bare Co(0001), surface Co atom (bonded to 9 Co, and to Ti of the adsorbate; 0.2 Å below the adsorbate-free surface's top heavy atom) beside intact adsorbed TiCl4, coverage 1.19 per nm²; r²SCAN on r²SCAN+rVV10 geometries; atoms-in-molecules (AIM) charge on Co in the ground state -0.41 e; Q_Bader of Co (final state, incl. core-hole charge) -0.43 e; ground-state local spin moment of Co 1.30 μ_B; local spin moment ms(Co) with the core hole present 0.20 μ_B